Calculated properties

[HSE06 with spin–orbit coupling] Al₀.₃₇₅Ga₀.₆₂₅As/GaAs₀.₅P₀.₅ grown on GaAs(001): conduction band offset of the second layer with respect to the first layer = -0.008 eV, valence band offset of the first layer with respect to the second layer = -0.070 eV, computed energy gap of the first layer = 1.812 eV, computed energy gap of the second layer = 1.734 eV
[HSE06 with spin–orbit coupling] AlP₀.₇₅Sb₀.₂₅/Al₀.₁₂₅Ga₀.₈₇₅As grown on GaAs(001): conduction band offset of the second layer with respect to the first layer = 0.222 eV, valence band offset of the first layer with respect to the second layer = -0.287 eV, computed energy gap of the first layer = 1.504 eV, computed energy gap of the second layer = 1.439 eV
[HSE06 with spin–orbit coupling] Al₀.₆₂₅Ga₀.₃₇₅As₀.₀₆₂₅Sb₀.₉₃₇₅/Al₀.₄₃₇₅Ga₀.₅₆₂₅Sb grown on GaSb(001): conduction band offset of the second layer with respect to the first layer = -0.087 eV, valence band offset of the first layer with respect to the second layer = -0.124 eV, computed energy gap of the first layer = 1.330 eV, computed energy gap of the second layer = 1.120 eV
[a dielectric-dependent hybrid with spin–orbit coupling] SrSnO₃/LaScO₃ grown on BaTiO₃(001) (remark: this method failed a lab check: barrier for electrons): conduction band offset of the second layer with respect to the first layer = 2.396 eV